Crystal  Symmetry  System  Method  Remark  Result
Ru₃Sn₇  Im3̄m  indium atom occupying a tin lattice site (In_Sn) (4-fold site), 7.14% In  HSE06  -  computed energy gap between occupied and unoccupied states 0.000 eV
TiW₂NbSe₈  P6̄m2  indium atom occupying a tungsten lattice site (In_W), 12.5% In  optPBE-vdW  -  DOS within ~0.4 eV of E_F 0.516 states/eV per atom
SrFeB(1 0 0) surface  P4/nmm  3.7 Å film  HSEsol  doubtful  work function φ 3.4 eV
hP16-WB₃  -  neutral tungsten self-interstitial (Wᵢ), 48-atom cell, B-rich  OFR2  doubtful: it includes the strain energy of another functional's geometry  E_f 2.7 eV
AlSCl  P3m1  -  vdW-DF-C09  -  mean atomic volume 23 A^3/atom
Mn2Au3Al  P4mm  Pt substituting for Au (next to 4 Al, 1 Au and 5 Mn), 1 in 12  r²SCAN  -  DOS within ~0.4 eV of E_F 0.286 states/eV per atom; near-E_F spin polarization -2.99 %; total spin moment m_s of the cell 34.48 μ_B; maximum local spin moment 4.266 μ_B
Hf₂ZrVSe₈  P2/m  tantalum atom occupying a hafnium lattice site (Ta_Hf) (site 1 of 2), 1 in 4  rVV10  -  DOS within ~0.4 eV of E_F 0.289 states/eV per atom; near-E_F spin polarization 61.61 %; total spin moment m_s of the cell 3.007 μ_B; maximum local spin moment 1.515 μ_B
Hf₂GaN  R3m  -  PBEsol  -  mean atomic volume 15 A^3/atom
Ni₃Cu₄(0 0 1) surface  C2/m  15.6 Å film  r2SCAN+rVV10  doubtful: it includes the strain energy of another functional's geometry  surface energy σ 2.4 J/m^2
NaO  P63/mmc  (11-20) surface, 3.7 Å film  HSE06  -  average nearest-neighbour interatomic distance 1.857 Å; film thickness measured between the outermost atomic centers 2.277 Å; shortest interatomic distance 1.494 Å
CsScTl₂Cl₆  R3  neutral chlorine vacancy defect (Vac_Cl) (site 1 of 2), 30-atom cell  PBEsol  -  mean outward NN displacement Δr around the defect 0.519 Å; maximum host-atom displacement 1.512 Å
Co₄B₆O₁₃  I4̄3m  nitrogen atom occupying an oxygen lattice site (N_O) (4-fold site), 1 in 26  HSE06  not the ground state  computed maximum gap around the Fermi energy 2.486 eV; computed energy gap between occupied and unoccupied states 1.297 eV; total spin moment m_s of the cell 23 μ_B; maximum local spin moment 2.701 μ_B
ScZrBi  I4/mmm  tantalum atom occupying a zirconium lattice site (Ta_Zr), 1 in 10  r2SCAN+rVV10  -  DOS within ~0.4 eV of E_F 0.888 states/eV per atom
TaCo6Ge6  P6/mmm  (10-11) surface, 7.5 Å film  HSE06  -  work function φ 4.9 eV
Nb₂CSi  P6₃/mmc  hafnium atom occupying a niobium lattice site (Hf_Nb), 1 in 16  AM05  doubtful: it includes the strain energy of another functional's geometry  substitutional energy -0.5 eV
CrBr₂(0 0 1) surface  P4₂/mnm  3.7 Å film  vdW-DF-cx  doubtful: it includes the strain energy of another functional's geometry  surface energy σ 0.4 J/m^2
SnGe14C  P3m1  neutral C interstitial, 48-atom cell, from the pure elements  r²SCAN  -  E_f -0.1 eV
SrY3Zn4  P4/mmm  -  r2SCAN+rVV10  -  DOS within ~0.4 eV of E_F 0.700 states/eV per atom
Ca3Zn3Cd  Imm2  -  PBEsol  -  aggregate compressional wave velocity V_P 3.811 km s⁻¹; speed of sound (shear waves, polycrystal) 2.046 km s⁻¹; elastic-constant Debye temperature T_D 234.4 K
Fe8Ir  I4/mmm  (110) surface, 12.1 Å film  vdW-DF-C09  -  work function φ 4.6 eV
Al₆As₅Sb  Pm  neutral aluminum vacancy defect (Vac_Al) (site 2 of 6), 24-atom cell  r²SCAN  doubtful: the moment doesn't fit the electron count, so bands are partly filled on this k-mesh  computed maximum gap around the Fermi energy 1.159 eV; computed energy gap between occupied and unoccupied states 0.000 eV
Ba2SiSSe3  P21/m  P substituting for Se (site 1 of 2), 4.17% P  HSE06  -  computed maximum gap around the Fermi energy 1.828 eV; computed energy gap between occupied and unoccupied states 1.292 eV; total spin moment m_s of the cell 1 μ_B; maximum local spin moment 0.405 μ_B
Heusler TiCo2Sn  Fm-3m  (110) surface, 6.4 Å film  LDA  -  DOS within ~0.2 eV of E_F 0.718 states/eV per atom; maximum local spin moment 0.002 μ_B
hexagonal perovskite BaNiO₃(112̄0) surface  -  11.2 Å film  HSE06  -  E_vac − E_VBM 6.3 eV